compound, symmetry, case, method, remark, result
SbSeO, -, "Te_Sb in a sheet, substitution level 1/10", r²SCAN, doubtful: it includes the strain energy of another functional's geometry, energy of substitution 1.7 eV
Ga2SiSe, I-42d, -, evGW0@PBEsol, -, theoretical band gap 1.7 eV
Pd20Te7, R-3, -, PBEsol, -, formation energy -0.3 eV atom⁻¹
TiCo5, Cmmm, -, r²SCAN, doubtful, V/N 11 Å^3/atom